Simulation summary

- FeF₄ [Cmmm, #65]: DFT (r2SCAN) maximum local magnetic moment 3.04 μB, spontaneous magnetization 0.71 T, E(lowest non-FM order) − E(FM) 0.0 meV per magnetic atom
- V₃CrKO₅ [Pm, #6]: r²SCAN+U maximum local magnetic moment 2.46 μB, spontaneous magnetization 0.00 T, E(lowest non-FM order) − E(FM) -194 meV per magnetic atom
- TiFeRb₂O₄ [Fddd, #70]: r²SCAN+U (remark: the magnetic order is undecided) maximum local magnetic moment 3.25 μB, spontaneous magnetization 0.00 T, E(lowest non-FM order) − E(FM) 0.0 meV per magnetic atom
- FeAlSb2O8 [P2/m]: r²SCAN+U maximum local magnetic moment 4.02 μB, spontaneous magnetization 0.00 T, E(lowest non-FM order) − E(FM) -17 meV per magnetic atom